Formula; Symmetry; Case; Theory; Density [g/cm³]; Mean distance to the nearest neighbour [Å]
CoGeLa; P4/nmm; ↑↓↑↓ spin stacking of (100) planes; PBEsol; 7.556; 2.596